Crystal & Space group & System & Method & Remark & Result \\
\hline
(0001)-oriented β-phase Si₃N₄ with surface densities of 6.0 F/nm² and 6.0 NH/nm², onto which 1.3 HF/nm² have then adsorbed & - & A = 1.50 nm² per surface cell & r²SCAN+rVV10 & a rebuilt layer, which a real surface needn't reach & lowest unoccupied level of the slab's upper half (relative to vacuum) -0.74 eV \\
amorphous In-Zn-O with In:Zn = 1:2 & - & Zn atom (bonded to 4 O; 2.50 Å from the defect) at interstitial H (charge +1; as a hydroxyl; nearest metals Zn at 2.3 Å, Zn at 2.5 Å, Zn at 2.5 Å, In at 2.6 Å and Zn at 2.7 Å) & r²SCAN & such values missed their lab check; a learned potential made the glass & quadrupole coupling C_Q of ⁶⁷Zn 27.3 MHz; field-gradient asymmetry η 0.38 \\
wurtzite aluminum nitride & P6₃mc, no. 186 & V(N)–Ca(Al), defect charge of -2 & r²SCAN & such values missed their lab check, which had only other elements & initial-state Al 2p binding-energy shift from the perfect crystal (one atom 2.2 Å from the defect's centre) -0.85 eV; initial-state Al 2p binding-energy shift from the perfect crystal (one atom 2.3 Å from the defect's centre, the lower in value of 2 sorts there) -1.40 eV; initial-state Al 2p binding-energy shift from the perfect crystal (one atom 2.3 Å from the defect's centre, the higher in value of 2 sorts there) -1.12 eV; initial-state Al 2p binding-energy shift from the perfect crystal (one atom 2.9 Å from the defect's centre) -1.13 eV; initial-state Al 2p binding-energy shift from the perfect crystal (mean over 2 atoms 3.3 Å from the defect's centre) -1.02 eV \\
non-crystalline In–Ga–Zn oxide with [In]:[Ga]:[Zn] = 4:1:1 & - & Zn atom (bonded to 4 O at 1.85 to 2.03 Å), quenched, defect-free, sample ID 7 & r²SCAN with semicore states & such values missed their lab check; a learned potential made the glass & quadrupole coupling C_Q of ⁶⁷Zn -27.8 MHz \\
CFO adsorbate on Pt(111) & - & - & optB88-vdW//rev-vdW-DF2 & the same calculation in rev-vdW-DF2 missed its lab check & formation energy (against H2O(g), CH4(g), HF(g) and H2(g)) 1.67 eV \\
thulium-doped Hf₀.₅Zr₀.₅O₂, monoclinic P21/c polymorph, 12.5% cation-site substitution, 3.12% of O sites vacant as compensation & - & unstressed, disorder represented by a single Hf₁₄Zr₁₄Tm₄O₆₂ quasirandom cell & r²SCAN+rVV10 & - & effective coordination number of Tm 6.6; mean bond length of Tm 2.256 Å; effective coordination number of Hf 6.5; mean bond length of Hf 2.118 Å; effective coordination number of Zr 6.6; mean bond length of Zr 2.136 Å \\
InN(0001) with co-adsorbed H on surrounding sites & - & reaction SiH2Cl2(g) + NH2* → NH(SiH2Cl)* + HCl(g) (exchange with a surface group; the two bonds swap partners) at a surface In atom, 75% H coverage of the top-layer atoms, H bonded to a neighbouring In, lateral cell area 1.30 nm² & ωB97M-V//r²SCAN+rVV10 & not checked against measurements; a higher saddle may lie on the way; the saddle may be that of another motion; the surface rearranged as it relaxed & activation barrier (from an intermediate) 2.09 eV; transition-state energy (relative to the separated reactants) -0.20 eV; reverse barrier (from an intermediate) 2.07 eV; overall barrier (largest rise from any state to a later one, desorption included) 2.17 eV \\
amorphous Ga-Zn oxide (Ga:Zn = 5:1) & - & O atom (bonded to 3 Ga; 3.71 Å from the defect) at interstitial H (charge +1; as a hydroxyl; nearest metals Ga at 2.3 Å, Ga at 2.4 Å, Ga at 2.6 Å, Zn at 2.6 Å and Ga at 3.1 Å) & HSE06 on r²SCAN geometries & such values missed their lab check; a learned potential made the glass & quadrupole coupling C_Q of ¹⁷O 5.56 MHz \\
Mn_3/GaAs(110) (clean surface) & - & - & r²SCAN+rVV10 & this method missed its lab check; reactions weren't searched for, so a lower one may exist & energy of a form that breaks surface bonds, relative to the lowest intact form -0.63 eV \\
iPrOH adsorbed on bare hexagonal La2O3(0001) & - & undissociated, 0.83 molecules/nm² & r²SCAN+rVV10 & - & net Bader charge on the adsorbate -0.04 e; vacuum level shift on adsorption -0.05 eV \\
S on N's site with added H near the interface of Si3N4 on the polar faces of GaN & - & 3.9 Å inside GaN from interface 1, Si₃N₄/GaN on the (0001) Ga face & HISS & one site in one model; the same calculation in HSE06 missed its lab check & transition level above valence band of GaN (+2/0) 3.12 eV \\
a single Bi adatom at a close-packed step of Ir(100) & - & - & transition-state theory on r²SCAN+rVV10 & this method missed its lab check on barriers & rate per path of hopping along the step's foot (25 °C) 1100 s⁻¹; rate per path of hopping along the step's foot (100 °C) 81000 s⁻¹; rate per path of hopping along the step's foot (250 °C) 1.1e+07 s⁻¹; rate per path of hopping along the step's foot (400 °C) 1.6e+08 s⁻¹ \\